{"formula": "W4Mo3Te6S8", "sg": "P-6", "xc": "r²SCAN+rVV10", "volume [Å³ per atom]": 22.5}